{"compound": "V2MnFe", "space_group": "P4/mmm", "system": "(110) surface, 4.0 Å film", "method": "MACE-MPA-0 (machine-learned potential)", "surface energy [J/m²]": 2.4}
{"compound": "NaMo3S3", "space_group": "P63/m", "system": "(0001) surface, 4.4 Å film", "method": "SevenNet-0+D3(BJ) (machine-learned potential)", "surface energy [J/m²]": 1.1}
{"compound": "hexagonal TaNbN2", "space_group": "P-6, #174", "method": "DFT-PBE", "density of states within about 0.4 eV of the Fermi level [states/eV per atom]": 0.124}
{"compound": "monoclinic Al4HfZrC5", "space_group": "Cm, #8", "system": "Cl_{C} (site 5 of 5), 1 in 15", "method": "DFT (LDA)", "remark": "doubtful: it includes the strain energy of another functional's geometry", "substitution energy [eV]": -1.1}
{"compound": "CrOCl", "system": "neutral Cl vacancy in a sheet, 24-atom cell, from the pure elements", "method": "DFT (LDA)", "formation energy [eV]": 3.1}
{"compound": "triclinic In2Al3GaN6", "space_group": "P1, #1", "method": "DFT-PBEsol", "hole mass (harmonic mean over directions) [m_e]": 0.530, "shear modulus (Hill average) [GPa]": 92.17, "Young's modulus (Hill average) [GPa]": 235.5, "highest zone-centre vibration of the computed cell [cm⁻¹]": 700.2, "energy of mixing from InAl2N3 and InGa2N3 in the Cmc21 structure [meV/atom]": 1.499, "Poisson's ratio (Hill average)": 0.277}
{"compound": "Fe5CoNi2", "space_group": "Cmm2", "method": "DFT-PBEsol", "volume [Å³ per atom]": 11}
{"compound": "SnBiSbTe4", "system": "Va_{Te}^0 (next to 3 Sb and 3 Sn) in a sheet, 28-atom cell, from the pure elements", "method": "PBE+D3", "remark": "doubtful: it includes the strain energy of another functional's geometry", "formation energy [eV]": 2.0}
{"compound": "trigonal Al4N3P", "space_group": "P3m1, #156", "method": "DFT-PBEsol", "lowest optical phonon at the zone centre (negative if imaginary) [cm⁻¹]": 98.40}
{"compound": "InAl2AsBi2", "space_group": "Cm", "system": "(010) surface, 8.9 Å film", "method": "DFT-PBE", "ionization potential [eV]": 4.5}
{"compound": "NaSbO2", "space_group": "C2/c", "method": "DFT (LDA)", "mean electron effective mass [electron masses]": 0.48}
{"compound": "Sr2SnS4", "space_group": "Ama2", "system": "neutral Sr vacancy (7-fold site), 28-atom cell, from the pure elements", "method": "MS2", "remark": "doubtful: it includes the strain energy of another functional's geometry", "formation energy [eV]": 6.3}
{"compound": "ZrSSe", "space_group": "P-3m1", "system": "sheet, 1 layer", "method": "PBE+D3(BJ)", "cleavage energy [J/m²]": 0.4}
{"compound": "CuO", "space_group": "P42/mmc", "system": "(101) surface, 7.7 Å film", "method": "PBE+D3", "density of states within about 0.2 eV of the Fermi level [states/eV per atom]": 0.711}
{"compound": "orthorhombic ZrTi3Si8", "space_group": "Amm2, #38", "system": "As_{Si} (next to 2 Si, 4 Ti and 2 Zr), 1 in 24", "method": "DFT (LDA)", "density of states within about 0.4 eV of the Fermi level [states/eV per atom]": 0.336}
{"compound": "trigonal ZrTe2O8", "space_group": "P-3m1, #164", "method": "PBE+D3(BJ)", "volume [Å³ per atom]": 17}
{"compound": "rock salt potassium chloride", "space_group": "Fm-3m, #225", "method": "PBE+D3(BJ)-ATM", "computed smallest direct gap [eV]": 5.218, "expt.": "band gap = 8.7 eV"}
{"compound": "orthorhombic Si2GeN4", "space_group": "Imma, #74", "system": "Va_{Si}^0 (6-fold site), 28-atom cell, from the pure elements", "method": "DFT-PBE", "formation energy [eV]": 8.1}
{"compound": "hexagonal WO3", "space_group": "P6/mmm", "system": "(11-20) surface, 8.7 Å film", "method": "DFT (r2SCAN)", "mean distance to the nearest neighbour [Å]": 1.906, "distance between the film's outermost nuclei [Å]": 6.893, "shortest distance between two atoms [Å]": 1.844}
{"compound": "tetragonal Hf3ZrO8", "space_group": "I-42m, #121", "system": "Va_{O}^0 (4-fold site), 24-atom cell", "method": "DFT-PBEsol", "largest shift of a host atom [Å]": 0.109}
{"compound": "BiSbSe2Te", "space_group": "R3m", "method": "DFT-PBEsol", "remark": "doubtful: it includes the strain energy of another functional's geometry", "formation energy [eV per atom]": -0.2}
{"compound": "rhombohedral Sb", "space_group": "R-3m", "system": "neutral Sb interstitial, 32-atom cell, from the pure elements", "method": "DFT-PBEsol", "formation energy [eV]": 2.7}
{"compound": "AgInS2", "space_group": "Fdd2", "system": "neutral S vacancy, under -1% of biaxial strain in the (110) plane, 32-atom cell, from the pure elements", "method": "DFT (LDA)", "remark": "doubtful: it includes the strain energy of another functional's geometry", "formation energy [eV]": 2.3}
{"compound": "bcc Fe", "space_group": "Im-3m", "system": "(001) surface, 4.3 Å film", "method": "DFT-PBEsol", "mean distance to the nearest neighbour [Å]": 2.413, "distance between the film's outermost nuclei [Å]": 2.772, "shortest distance between two atoms [Å]": 2.413}
{"compound": "orthorhombic Zn2CdS3", "space_group": "Cmc21, #36", "system": "(100) slab, 5.9 Å film", "method": "DFT-PBE", "surface energy [J/m²]": 0.4}
{"compound": "3R-indium monoselenide", "system": "2D form, 1 layer", "method": "PBE+D3(BJ)", "formation energy [eV per atom]": -0.4}
{"compound": "monoclinic YSc5N6", "space_group": "P2/m, #10", "method": "optB88-vdW", "computed gap between filled and empty levels [eV]": 0.025}
{"compound": "SnSiO4", "space_group": "C2221", "system": "F substituting for O (site 1 of 2), 1 in 16", "method": "DFT-PBE", "lattice constant a [Å]": 7.449, "lattice constant b [Å]": 7.606, "lattice constant c [Å]": 7.837, "mean distance from the doped site to its nearest neighbour [Å]": 1.627, "change in volume per atom [%]": 5.530}
{"compound": "rhombohedral GeSb2STe3", "space_group": "R3m, #160", "system": "2D form, 1 layer", "method": "DFT (LDA)", "remark": "doubtful", "electron affinity [eV]": 5.1}
{"compound": "monoclinic ScAlN2", "space_group": "C2/m, #12", "method": "DFT-PBEsol", "remark": "doubtful: it includes the strain energy of another functional's geometry", "formation energy [eV per atom]": -1.7}
{"compound": "CrBr3", "space_group": "R-3", "method": "LDA (VWN)", "net magnetic moment [μB per atom]": 0.8, "expt.": "saturation moment per atom = 0.75 μB"}
{"compound": "monoclinic CoPt", "space_group": "P2/m, #10", "system": "(001) slab, 6.5 Å film", "method": "MEAM (force field)", "surface energy [J/m²]": 2.0}